scandium bismuth oxide (ScBiO4) (No. 15) by r²SCAN+rVV10 => energy of formation -2.17 eV per atom
GaO (I4/mmm) by PBEsol+D3 => energy of formation -1.60 eV per atom
SrPbN2 (I-42d) by LDA (remark: doubtful: it includes the strain energy of another functional's geometry) => energy of formation -0.18 eV per atom
Cs3TaS2Se2 (Fmm2) by PET-OMAD-S (machine-learned potential) => energy of formation -1.22 eV per atom
NaSr2InI5Br (No. 1) by r²SCAN => energy of formation -1.75 eV per atom
InGa3As2N2 (Pm) by PBEsol => energy of formation -0.12 eV per atom
Fe2CoNi5 (P2/m) by r²SCAN => energy of formation -0.09 eV per atom
Hf2N (dihafnium nitride) (No. 164) by optPBE-vdW => energy of formation -1.32 eV per atom
ordered Mg0.8Cd0.2Te (No. 160) by PBEsol => energy of formation -0.73 eV per atom
calcium rhodium indium germanide (CaRh3InGe) (No. 187) by r²SCAN => energy of formation -0.55 eV per atom
La2AsTe (P4/mmm) by r²SCAN => energy of formation -1.84 eV per atom
barium strontium aluminum oxide (BaSr2AlO) (No. 123) by SevenNet-0 (machine-learned potential) => energy of formation -1.16 eV per atom
YSc3S4 (Pm-3m) by revTPSS => energy of formation -2.00 eV per atom
NaGaO2 (I-42d) by HSE06 => energy of formation -1.96 eV per atom
Nb2MoAlC2 (P63mc) by PBEsol => energy of formation -0.50 eV per atom
ZnIr2Te4 (Fd-3m) by PET-OMAD-S (machine-learned potential) => energy of formation -0.20 eV per atom
Pd3Ni3GeSi2 (P-6) by BEEF-vdW => energy of formation -0.54 eV per atom
La2Pd2PBiO2 (No. 99) by r²SCAN => energy of formation -1.99 eV per atom
NbSi2C3 (No. 44) by HSE06 => energy of formation 0.09 eV per atom
ordered Ga0.75Al0.25P0.5Sb0.5 (No. 156) by OFR2 => energy of formation -0.28 eV per atom
tin lead yttrium iodide (SnPbYI7) (No. 8) by TPSS (remark: doubtful: it includes the strain energy of another functional's geometry) => energy of formation -1.02 eV per atom
yttrium vanadium germanide (YV2Ge2) (No. 139) by r²SCAN => energy of formation -0.62 eV per atom
lithium silver lead fluoride (LiAgPbF6) (No. 149) by HSE06 => energy of formation -1.98 eV per atom
6H-Ba4Ta2O9 (No. 176) by PBEsol => energy of formation -3.04 eV per atom